Simulation summary

According to r2SCAN+rVV10, Rb7Au3W2O8 in P-3m1 has an energy below which phonons contribute 90% of the ionic screening of 106 meV. At the r2SCAN+rVV10 level, Rb2KH2(BH4) in P3m1 shows an energy below which phonons contribute 90% of the ionic screening of 86 meV.